Computed values

trigonal ClNOSm<sub>2</sub> in P3m1, temperature: 300 by DFT-r2SCAN => lattice thermal conductivity in its best direction at 300 K by the Boltzmann equation in r2SCAN 9.29 W/(m K), mean lattice thermal conductivity with one isotope of each element at 300 K by the Boltzmann equation in r2SCAN 7.17 W/(m K), share of the heat-carrying phonons' scattering that is by four-phonon collisions at 300 K by the Boltzmann equation in r2SCAN 10 %, free path beyond which half of the heat is carried at 300 K by the Boltzmann equation in r2SCAN 25.3 nm
tetragonal BaTe<sub>3</sub> in P-42<sub>1</sub>m, temperature: 300 by r2SCAN+rVV10 => lattice thermal conductivity in its best direction at 300 K by the Boltzmann equation in r2SCAN 0.96 W/(m K), lattice thermal conductivity in its worst direction at 300 K by the Boltzmann equation in r2SCAN 0.77 W/(m K), ratio of the best direction's lattice thermal conductivity to the worst's at 300 K by the Boltzmann equation in r2SCAN 1.25, mean lattice thermal conductivity with one isotope of each element at 300 K by the Boltzmann equation in r2SCAN 0.84 W/(m K), mean width of the phonons, as a share of their frequency, at 300 K by the Boltzmann equation in r2SCAN 2.8 %, share of the lattice thermal conductivity that is tunnelling between modes at 300 K by the Boltzmann equation in r2SCAN 10 %
RaBrF in P4/nmm, temperature: 300 by DFT-r2SCAN => lattice thermal conductivity in its best direction at 300 K by the Boltzmann equation in r2SCAN 2.46 W/(m K), lattice thermal conductivity in its worst direction at 300 K by the Boltzmann equation in r2SCAN 1.45 W/(m K), ratio of the best direction's lattice thermal conductivity to the worst's at 300 K by the Boltzmann equation in r2SCAN 1.70, mean lattice thermal conductivity with one isotope of each element at 300 K by the Boltzmann equation in r2SCAN 2.13 W/(m K), mean width of the phonons, as a share of their frequency, at 300 K by the Boltzmann equation in r2SCAN 2.2 %, share of the lattice thermal conductivity that is tunnelling between modes at 300 K by the Boltzmann equation in r2SCAN 4 %
rhombohedral K<sub>2</sub>NbO<sub>6</sub>Ta in R3m, temperature: 300, grain: 20 by DFT-r2SCAN => lattice thermal conductivity in its best direction at 300 K by the Boltzmann equation in r2SCAN 8.46 W/(m K), mean lattice thermal conductivity with one isotope of each element at 300 K by the Boltzmann equation in r2SCAN 8.42 W/(m K), share of the heat-carrying phonons' scattering that is by four-phonon collisions at 300 K by the Boltzmann equation in r2SCAN 9 %, free path beyond which half of the heat is carried at 300 K by the Boltzmann equation in r2SCAN 11.7 nm